First-principles data

formula  space group  system  functional  remark  result
α-cristobalite SiO2(101) surface with 4.9 single silanol groups/nm²  -  reaction La-O-H* + SiH3(NiPr2) → La-O-SiH3* + HNiPr2 (next cycle's ligand exchange; following O-H* + LaCp3 → O-La(C5H5)2* + CpH and then O-La(C5H5)2* + H2O → O-La(C5H5)(OH)* + CpH and then O-La(C5H5)(OH)* + H2O → O-La(OH)2* + CpH; the grafted La is bonded to two O and two OH of the surface), simulation box cross-sectional area: 1.63 nm2  RPBE//r2SCAN+rVV10  r2SCAN+rVV10 missed its lab check on barriers; the reference surface relaxed to a lower form; the saddle may be that of another motion; the starting fragment isn't quite the equation's  activation energy, taken as the largest minimum-to-saddle rise 0.21 eV; barrier height measured from the separated reactants 0.29 eV; reverse barrier height measured from the adsorbed product state 0.54 eV; overall kinetic barrier (largest E_later − E_earlier over all pairs of states, counting desorption) 0.29 eV
pyridine adsorbed on GaAs(100)-(2×2), ending in As-S pairs  -  intact molecule, surface coverage 0.78 nm^-2  r2SCAN+rVV10  -  Q_Bader(adsorbate), net 0.12 e; vacuum level shift upon adsorption -0.92 eV
In-Zn-O in the amorphous phase (In:Zn at. ratio 1:2)  -  Zn atom (with a share of the trapped electrons; neighbours O at 1.87, 1.89 and 1.89 Å; nearest metal Zn at 2.91 Å; 2.4 Å from the defect) at an O vacancy (charge 0; the missing O was bonded to 2 In and 2 Zn; nearest metals In at 1.5 Å, Zn at 1.9 Å, Zn at 2.4 Å, In at 2.5 Å and Zn at 2.9 Å)  r2SCAN  not checked against measurements; a learned potential made the glass; includes a lasting rearrangement of the glass; with the core hole its sign may differ  initial-state Zn 1s binding energy relative to the average for zinc in the defect-free film 0.51 eV; Zn 1s binding energy shift without final-state effects, relative to the same atom in the absence of the defect 0.73 eV
Si0.5Ge0.5(100)-(2×1), with one H on each dimer atom, then modified (H replaced by Cl: 4.9 per nm²)  -  recoil ejection of Cl from the surface, kick along the outward normal to the Cl atom, which has 1 Cl-Ge bond to the surface and is outermost, 1.22 nm² cell at 0 K  r2SCAN molecular dynamics  not checked against measurements; from the kinematics of one elastic head-on hit from behind, so not a sputtering threshold  minimum He ion energy needed to transfer the threshold recoil energy 10.7 eV; minimum Ne ion energy needed to transfer the threshold recoil energy 4.23 eV; minimum Ar ion energy needed to transfer the threshold recoil energy 3.93 eV; minimum Kr ion energy needed to transfer the threshold recoil energy 4.69 eV; minimum Xe ion energy needed to transfer the threshold recoil energy 5.85 eV; electron energy at which the maximum energy transfer T_max equals the threshold recoil energy 59.8 keV
H interstitial near the interfaces of a ZrO2/SiO2/Si(001) gate stack  -  in amorphous ZrO2, 1.4 Å away from interface 3, the second interface between SiO2 and ZrO2, in charge state +1 bonded to 1 O, in charge state -1 to 2 Zr  r2SCAN  one site in one model; not converged with the cell's size; the same calculation in HSE06 missed its lab check  Et − Ev (+1/-1), Si 0.27 eV
Ga-Zn-O in the amorphous phase (Ga:Zn at. ratio 5:1)  -  O atom (bonded to 3 Ga at 1.85 to 1.93 Å), pristine structure from quench run 7  r2SCAN with semicore states  such values missed their lab check; a learned potential made the glass  ¹⁷O QCC (C_Q) 5.01 MHz
rutile GeO2  P4_2/mnm  oxygen vacancy paired with a gallium atom occupying a germanium lattice site, charge 0, spin 1/2, about Cs symmetry, nucleus: O with 3 Ge at 1.86 to 1.91 Å, 1.91 Å from the atom with the most spin  r2SCAN on HSE06 geometries  this charge is never the stable one; in a test radical the isotropic part was over 25% off the all-electron value  Fermi contact hyperfine coupling a_iso of ¹⁷O -52.4 MHz; uniaxial hyperfine constant b of the oxygen-17 nucleus (A∥ = a + 2b) -7.73 MHz
Ga-Zn-O in the amorphous phase (Ga:Zn at. ratio 1:1)  -  O atom (bonded to 1 Ga and 2 Zn; 3.65 Å from the defect) at interstitial H (charge +1; as a hydroxyl; nearest metals Zn at 2.3 Å, Zn at 2.3 Å, Ga at 2.4 Å, Zn at 2.5 Å and Ga at 3.0 Å)  r2SCAN  such values missed their lab check; a learned potential made the glass  ¹⁷O QCC (C_Q) 6.15 MHz; quadrupole asymmetry parameter η 0.47
reaction Mo(C6H6)2* → Mo(cyclo[CCHCHCHCHCH])(C6H6)* + H* on Mo(110)  -  -  harmonic transition-state theory on r2SCAN+rVV10//rev-vdW-DF2  the same calculation in rev-vdW-DF2 missed its lab check on barriers; an adsorbate's ring lies on the surface, and has nearly left its metal  lg(k_rev/s⁻¹) at 300 °C, site-normalised, unit coverages -26.5
the reaction O2* → 2 O* on Ir(211) precovered with 1.6 (Cp) per nm²  -  1.82 nm² cell  optB88-vdW//rev-vdW-DF2  the same calculation in rev-vdW-DF2 missed its lab check on clean surfaces' barriers  forward barrier Ea,fwd, referenced to the adsorbed reactant 0.00 eV; reverse activation barrier from the separately adsorbed products 2.63 eV
diamond cubic Si  Fd-3m  silicon self-interstitial paired with platinum at a substitutional site, total magnetic moment 1 μB for q = +1 and 0 μB for q = 0  HISS  it has rearranged away from the named sites; from an extrapolated curve; such barriers missed their lab check, and real ones can be far lower  classical barrier for hole capture at charge state 0 (configuration-coordinate diagram) 0.00 eV
CdSe  P6_3mc  hexagonal wurtzite, shear plane (0001), shear direction [2-1-10], cell otherwise free to deform  HSE06 on r2SCAN geometries  the same calculation in r2SCAN missed its lab check  theoretical shear strength estimated at the r2SCAN peak-stress strain 2.80 GPa
gas-phase formation of GeI4 and HCl from GeClI3 and HI by protonolysis  -  -  ωB97X-D3(BJ)  -  entropy of reaction at 298 K and 1 bar -17.4 J/(mol K); reaction zero-point energy change ΔE_ZPE 1.9 kJ mol⁻¹
Cl loss from adsorbed ScCl3 to give ScCl2* and Cl* on the Al/Sc termination of Al3Sc(111) after preadsorption of 8.6 CH3/nm²  -  slab area 1.16 × 10⁻¹⁴ cm² per cell  rev-vdW-DF2  this method missed its lab check on clean surfaces' barriers; the layer rearranges into a higher form than its reference, and a lower one may exist; only an estimate, as no saddle converged  forward barrier Ea,fwd, referenced to the adsorbed reactant 1.62 eV
amorphous In-Ga-Zn oxide (In:Ga:Zn = 2:3:1)  -  O atom (bonded to 1 In, 1 Ga and 1 Zn; to 2 In, 1 Ga and 1 Zn without the defect; 3.75 Å from the defect) at an O vacancy holding one H (charge +1; as H on metal; the missing O was bonded to 2 Ga and 1 Zn; nearest metals Ga at 1.7 Å, Ga at 1.7 Å, Zn at 2.6 Å, Ga at 3.5 Å and Zn at 3.5 Å)  r2SCAN  such values missed their lab check; a learned potential made the glass; includes a lasting rearrangement of the glass  ¹⁷O QCC (C_Q) 4.38 MHz; quadrupole asymmetry parameter η 0.76
HfO2/SiO2 on Si0.75Ge0.25(001) pseudomorphically strained to Si  -  Si atom (bonded to 2 O at 1.64 to 1.66 Å, 1 Si at 2.31 Å and 1 Ge at 2.33 Å; bonded to the added O; 0.7 Å into the Si0.75Ge0.25 from the Si0.75Ge0.25/SiO2 interface at the channel's upper face) at a Si dangling bond (backed by one Ge, one O and one Si) with added OH (charge 0; 0.2 Å into the amorphous SiO2 from the Si0.75Ge0.25/SiO2 interface at the channel's upper face) in a stack  r2SCAN ΔSCF on HSE06 geometries  atoms' shifts narrowly missed their lab check; one small model of the interface; the alloy is an ordered stand-in; the frozen core made Si's shifts 12% too large in test molecules  shift in the silicon 2p core-electron binding energy from its mean inside the pristine Si0.75Ge0.25 1.50 eV
HfO4Zr  P2_1  scandium atom occupying a hafnium lattice site, atomically ordered alloy  HSE06  -  closest scandium–oxygen distance, charge state +1 2.00 angstrom; off-center displacement of Sc (charge state +1) 0.29 angstrom; closest scandium–oxygen distance, charge state -1 2.06 angstrom; off-center displacement of Sc (charge state -1) 0.03 angstrom
h-BN  -  hydrogen interstitial paired with a nitrogen vacancy, experimental lattice constants, q = 0  r2SCAN  such values missed their lab check, which had only other elements  initial-state B 1s BE shift vs. pristine bulk (one atom, 1.2 Å from defect center) -0.41 eV; initial-state B 1s BE shift vs. the perfect crystal (avg. of 2 atoms, 1.8 Å from defect center) 0.66 eV; initial-state B 1s BE shift vs. pristine bulk (one atom, 2.7 Å from defect center) 0.07 eV; initial-state B 1s BE shift vs. pristine bulk (one atom, 2.8 Å from defect center) 0.07 eV; initial-state B 1s BE shift vs. pristine bulk (one atom, 2.9 Å from defect center) 0.00 eV; initial-state B 1s BE shift vs. pristine bulk (one atom, 3.4 Å from defect center) -0.20 eV
monoclinic-phase (001) HfO2 on top of a-SiO2  -  O atom (bonded to 2 Hf at 1.90 to 1.99 Å with an angle of 116°; 3.6 Å from the defect's centre; 0.2 Å into the monoclinic HfO2 from the interface) at Y on Hf's site (charge -1; 0.9 Å into the monoclinic HfO2 from the interface) in a stack  r2SCAN ΔSCF on HSE06 geometries  atoms' shifts narrowly missed their lab check; one small model of the interface  O 1s chemical shift relative to the same atom in the absence of the defect -0.52 eV
In-Ga-O in the amorphous phase (In:Ga at. ratio 1:2)  -  O atom (bonded to 3 Ga; 3.66 Å from the defect) at an O vacancy (charge +2; the missing O was bonded to 1 In and 2 Ga; nearest metals Ga at 2.1 Å, In at 2.1 Å, Ga at 2.2 Å, Ga at 2.6 Å and Ga at 3.4 Å)  LAK on r2SCAN geometries  such values missed their lab check; a learned potential made the glass  ¹⁷O QCC (C_Q) 5.34 MHz
amorphous Si3N4 with 4.3 F and 4.3 NH per nm²  -  O atom (in O2; bonded to O, and to Si of the surface) of reacted O2 (split into O (on N) and O (on Si)), coverage 0.86 per nm²  PBEsol ΔSCF on r2SCAN+rVV10 geometries  its lab check passed, but had no case like this; one small patch, and a learned potential made the glass; the surface is metastable, as it has a lower form; other products may be lower; less sure, as electrons probably drifted into a level that the hole pulls down  EB(O 1s) (adsorbate-free surface E_vac = 0, calibrated to one experimental line) 536.28 eV
rutile TiO2 with 1 Zn for Ti and 2 Ta for Ti in 16 formula units  -  lowest arrangement found, stress-free, space group Cm, the ideal rutile cell's axes a ≤ b  PBEsol  not checked against measurements; the rutile cell can't hold a distortion that may lower it; functionals disagree on how polar it is; the cell is polar, so this may be a frozen ferroelectric's response; undoped rutile TiO2 comes out much too soft; includes local shifts around the defects  point-charge polarization with formal ionic charges 6.9 μC cm⁻²
amorphous Ti35Al15N50 with one Ti atom replaced by Mo  -  mean value over the sites sampled  RPBE on r2SCAN geometries  not checked against measurements; a learned potential made the glass; some hops differ from the host atom's; sites were chosen for an easy hop of the host's atom  solute–vacancy binding energy for an adjacent Ti vacancy (positive = attraction) -0.04 eV
La-W co-doped m-ZrO2 (P21/c), 12.5 cat% La and 6.25 cat% W  -  zero pressure, one Zr26La4W2O64 SQS  r2SCAN  not checked against measurements; the monoclinic phase is strongly distorted  energy difference from the polar Pca2_1 phase, E − E(Pca2_1) -43.7 meV per formula unit